Simulation summary

* TaN(100) (cubic, clean, distorted), surface Ta atom (bonded to 5 N, and to O of the adsorbate; 0.6 Å below the adsorbate-free surface's top heavy atom) beside reacted acetic acid (split into C2H3O (on Ta) and OH (on Ta)), coverage 0.65 per nm²: r2SCAN on r2SCAN+rVV10 geometries (remark: the thin slab distorts; the surface is metastable, as it has a lower form; other products may be lower) Bader charge of Ta (ground state) 2.01 e, Bader charge of Ta (with the core hole, counting its charge) 1.52 e
* zinc- and zirconium-codoped wurtzite GaN, with 16.7% and 16.7% of cation sites occupied, respectively, stress-free, one quasi-random Ga32Zn8Zr8N48 cell, uniform polarization reversal through the layered hexagonal structure: r2SCAN+rVV10 (remark: not checked against measurements) switching barrier 279.0 meV per formula unit, energy of the reversed state relative to the start, with the dopants left in place -4.1 meV per formula unit, spontaneous polarization (half the charge switched along c) 121.3 μC/cm²
* gaseous Al(NMe3)⁺, singlet, cation of: (trimethylamine)aluminium: ωB97X-D3(BJ) Al-N distance 2.071 Å
* CH3C(CH3)NC(CH3)(O)O adsorbed on Cu(111): r2SCAN+rVV10//rev-vdW-DF2 (remark: the same calculation in rev-vdW-DF2 missed its lab check) formation energy (against CH4(g), NH3(g), H2O(g) and H2(g)) 5.77 eV